First-principles data

Q: What does r2SCAN give for Sr₄NbSb₃O₁₄ [Cm]?
A: The atomic volume is 14.0 Å³ per atom.